Simulation summary

Al3Ga3P5As (space group P3m1), -0.5% biaxial strain in the (0001) plane | PET-OMat-S+D3(BJ) (machine-learned potential) | energy relative to the unstrained cell: 0.567 meV/atom | mean in-plane stress, positive in tension: -0.918 GPa
LiSrTiH6 (space group F-43m) | WC | magnetic moment: 0.11 μB/atom
zinc-blende gallium nitride, +3% uniaxial strain along [111], other dimensions held | GW (G0W0@PBE) | computed smallest direct gap: 2.233 eV [measured: unstrained GaN (zincblende, F-43m): band gap 3.3 eV (0 K)]
AlIn2Sb3 (space group P3m1) | TASK | computed smallest direct gap: 1.115 eV
ordered MgSe0.25Te0.75 (space group P3m1), -0.5% biaxial strain in the (0001) plane | LDA | volume: 30.4 Å³/atom
Ga2S2Se (space group P-3m1), at 1.5 GPa | PBE | density of states within about 0.2 eV of the Fermi level: 0.442 states/eV per atom
Ni2PdPt (space group Pmmm) | PET-OMat-S (machine-learned potential) | formation energy: -0.04 eV/atom
Ta2ScYO8 (space group P2), +1.6% uniaxial strain along [010] | PBEsol (remark: doubtful) | hole mass (harmonic mean over directions): 3.040 m_e